HSE06+D3 run on V2O5 [C2/m] finished: bulk modulus in HSE06 = 64 GPa, shear modulus in HSE06 = 32 GPa, Young's modulus in HSE06 = 82 GPa; vs expt.: V2O5 (Pmmn): bulk modulus 50 GPa
DFT-HSE06 run on TiWC2 [P63/mmc] finished: bulk modulus in HSE06 = 350 GPa, shear modulus in HSE06 = 264 GPa, Young's modulus in HSE06 = 632 GPa
HSE06+D3 run on CdSbAs [I212121] finished: bulk modulus in HSE06 = 42 GPa, shear modulus in HSE06 = 22 GPa, Young's modulus in HSE06 = 57 GPa, ratio of bulk to shear modulus = 1.89, shear modulus of the softest plane and direction = 8.2 GPa
DFT-HSE06 run on double perovskite Ba2InNbO6 finished: bulk modulus in HSE06 = 157 GPa, shear modulus in HSE06 = 87 GPa, Young's modulus in HSE06 = 220 GPa